According to r2SCAN+D4, the (0001) face of Sm-type lithium metal (7.4 Å thick layer) (remark: doubtful: it includes the strain energy of another functional's geometry) has a γ_surf of 0.5 J m-2.
According to HSE06, the (101) surface of LaPd4In2 [I4/mmm] (4.4 Å film) (remark: doubtful: it includes the strain energy of another functional's geometry) has a γ_surf of 1.1 J m-2.
According to r2SCAN, a neutral B vacancy in Pt2Ni3B2 [C2/m] (35-atom cell) has an average outward movement of the atoms coordinating the defect site of 0.003 Å and a maximum host-atom displacement Δr_max of 0.119 Å.
At the vdW-DF level, tin-site lithium (Li_Sn) in 4H-tin(IV) sulfide [P63mc, hexagonal] (1 out of 8) shows a net μ_spin per cell of 2.955 μB and a maximum spin magnetic moment on a single atom of 0.433 μB.
According to PET-OMAD-S (machine-learned potential), a neutral Pt vacancy (next to 6 In, 4 Pd and 2 Pt) in PtPdIn [C2/m] (36-atom cell, from the pure elements) has a defect formation enthalpy ΔH_f of 1.3 eV.
At the r2SCAN level, a neutral hydrogen interstitial defect (H_i) in MnFeAl12 [Amm2, orthorhombic] (28 atoms/cell) shows a maximum host-atom displacement Δr_max of 0.133 Å.
According to r2SCAN, Ti8CoNi3 [C2/m, monoclinic] (remark: doubtful: a missing or small moment may come from starting with too little spin, or none) has a near-Fermi-level density of states (DOS, window half-width ≈ 0.4 eV) of 0.838 states/eV per atom and an energy of mixing ΔE_mix (reference states: Ti2Co and Ti2Ni, both in space group I4/mmm) of 16.32 meV/atom.
According to HISS, the (10-11) surface of InCrO3 [R-3] (8.6 Å film) has a maximum spin magnetic moment on a single atom of 2.553 μB.